Computed values

Zn3Mg2Te5 (I-4m2, no. 119), neutral zinc monovacancy (VZn) (site 1 of 2), 30-site supercell; DFT-r2SCAN; theoretical max. energy gap near EF 1.986 eV; theoretical HOMO-LUMO gap 0.000 eV
CdSc2Se4 (I41/amd, no. 141), titanium at the scandium position (TiSc), substitution level 1/8; DFT-HSE06; theoretical max. energy gap near EF 1.380 eV; theoretical HOMO-LUMO gap 1.380 eV; largest atomic spin magnetic moment 0.899 Bohr magnetons